Calculated properties

monoclinic HfO2, interstitial W, total magnetic moment 0 μB for q = +2 and 1 μB for q = +1 by HISS => generalised configuration coordinate offset ΔQ between the +2 and +1 charge states 6.54 amu^½ Å, largest single-atom relaxation between charge states +2 and +1 0.37 Å
HfZrO4 [Pc], interstitial O, net spin 0 μB at charge 0 and 1 μB at charge -1 by DFT-r2SCAN (remark: one charge is never the lowest (negative U)) => generalised configuration coordinate offset ΔQ between the 0 and -1 charge states 3.63 amu^½ Å, largest single-atom relaxation between charge states 0 and -1 0.39 Å
interstitial H near the interface of HfO2/SiO2 on Si(001), 0.5 Å into the amorphous SiO2 from interface 4, the lower (001) face of Si against SiO2, bonded to 1 O at charge +1, bonded to 1 Si at charge -1 by DFT-HSE06 (remark: one site in one model; its depth differs with its charge; this method missed its lab check; includes rebonding) => mass-weighted structural difference between the equilibrium geometries in charge states +1 and -1 11.0 amu^½ Å
4H-CSi [P6_3mc], Fe-for-Si substitution, hexagonal Si site, spin moment 5 μB in charge state -1 and 4 μB in charge state -2 by DD-r²SCAN => generalised configuration coordinate offset ΔQ between the -1 and -2 charge states 0.47 amu^½ Å, largest single-atom relaxation between charge states -1 and -2 0.05 Å